DFT results

PET-MAD-S 1.6 (machine-learned potential) predicts that ScTiIr (P-62m) (remark: without LO-TO splitting) has a top zone-centre optical mode of 307 cm⁻¹.

DFT-PBEsol predicts that AlZnY₂ (P4/mmm, tetragonal) (remark: without LO-TO splitting) has a top zone-centre optical mode of 238 cm⁻¹.

DFT-PBEsol gives Pd2AuCu3 (P4/mmm) (remark: without LO-TO splitting) a top zone-centre optical mode of 221 cm⁻¹.

DFT-PBEsol gives Hf₂CSb (R3̄m, rhombohedral) (remark: without LO-TO splitting) a top zone-centre optical mode of 587 cm⁻¹.

PET-MAD-S 1.6 (machine-learned potential) predicts that Cu₂PdTi₂ (P4/nmm, tetragonal) (remark: without LO-TO splitting) has a top zone-centre optical mode of 296 cm⁻¹.

DFT-PBEsol gives RhNbTaTi (F4̄3m, cubic) (remark: without LO-TO splitting) a top zone-centre optical mode of 246 cm⁻¹.

PET-MAD-S 1.6 (machine-learned potential) gives Au₃Sc₄Ge (R3̄m, rhombohedral) (remark: without LO-TO splitting) a top zone-centre optical mode of 223 cm⁻¹.

DFT-PBEsol gives TiTaMn (I4mm) (remark: without LO-TO splitting) a top zone-centre optical mode of 289 cm⁻¹.